1. In6N2P3As (Cm), Si substituting for As, 1 in 4: PET-OMat-S+D3(BJ) (machine-learned potential) substitutional energy 1.5 eV
2. Pb5S3SeTe (Imm2): MACE-MPA-0 (machine-learned potential) (remark: without LO-TO splitting) ω_max(Γ) 234 cm^-1